Calculated properties

4H-carborundum(10-10) in P63mc, no. 186 (hydrogen-terminated film, 10.7 Å thick) was studied in GGA-PBE, where its surface formation energy with respect to the bulk and H2 molecules equals -0.066 J m-2.
Within PET-OMAD-S (machine-learned potential), zinc-blende SiGe(110) in F-43m, no. 216 (hydrogen-terminated film, 9.9 Å thick) is found to have a surface formation energy with respect to the bulk and H2 molecules of 0.228 J m-2.
Within MACE-MPA-0 (machine-learned potential), SnGe(0001) in R-3m, no. 166 (hydrogen-terminated film, 14.3 Å thick) is found to have a surface formation energy with respect to the bulk and H2 molecules of 0.306 J m-2.
Within GGA-PBEsol, diamond cubic elemental silicon(001) in Fd-3m, no. 227 (hydrogen-terminated film, 16.3 Å thick) is found to have a surface formation energy with respect to the bulk and H2 molecules of 0.492 J m-2.